DFT results

Formula, Symmetry, Case, Theory, Remark, Result
tetragonal Pb₂CrO₄, "I4/mmm, no. 139", on the lattice of Ba2CrO4, PBEsol, -, DOS within ~0.2 eV of EF 0.426 states/eV per atom; spin polarization near EF 100 %; largest single-site spin moment (m_max) 1.758 μB
tetragonal GdFe₂Si₂, "I4/mmm, no. 139", on the lattice of LaFe2Si2, PBEsol, -, DOS within ~0.2 eV of EF 0.957 states/eV per atom; spin polarization near EF 7.13 %; largest single-site spin moment (m_max) 6.988 μB
cubic VPd₃, "Pm3̄m, no. 221", +2.25% uniaxial strain along [111], PBEsol, not the ground state, DOS within ~0.2 eV of EF 1.157 states/eV per atom; average Fermi velocity 2.179 10⁵ m/s; spin polarization near EF 89.45 %; largest single-site spin moment (m_max) 1.329 μB; energy difference ΔE with respect to the unstrained lattice 6.764 meV per atom; applied uniaxial stress (σ > 0 for tension) 6.680 GPa
Sn3Si2C3, Fmm2, on the lattice of Ge3Si2C3, r2SCAN+SOC, -, DOS within ~0.2 eV of EF 0.072 states/eV per atom
MgYIr2Ga2, P-3m1, "+2% biaxial strain in the (0001) plane, other dimensions held", r2SCAN+D3(BJ)-ATM+SOC, -, DOS within ~0.2 eV of EF 0.249 states/eV per atom; energy difference ΔE with respect to the unstrained lattice 15.40 meV per atom; mean in-plane stress (negative in compression) 6.646 GPa
RuPt, Pm-3m, -, PBEsol, -, DOS within ~0.2 eV of EF 1.429 states/eV per atom; average Fermi velocity 3.974 10⁵ m/s
SrCaMg4Zn2Sn2, Amm2, -, HSE12, -, DOS within ~0.2 eV of EF 0.250 states/eV per atom
tetragonal WCo₂Ni, "I4/mmm, no. 139", -, r2SCAN, -, DOS within ~0.2 eV of EF 1.046 states/eV per atom; average Fermi velocity 2.402 10⁵ m/s
CuPdAg4, C2/m, -, MS-B86bl, -, DOS within ~0.2 eV of EF 0.307 states/eV per atom
cubic Co₃Si, "Pm3̄m, no. 221", +1.5% biaxial strain in the (111) plane, r2SCAN+SOC, "doubtful: the run may have ended in a false, metastable or unconverged electronic or spin state", DOS within ~0.2 eV of EF 1.388 states/eV per atom; largest single-site spin moment (m_max) 1.319 μB; maximum on-site orbital magnetic moment (absolute value) 0.066 μB
GeSi7, R3, -, PBEsol, -, DOS within ~0.2 eV of EF 0.145 states/eV per atom
ZrVZn, P4/nmm, at 2.5 GPa, r2SCAN, -, DOS within ~0.2 eV of EF 0.936 states/eV per atom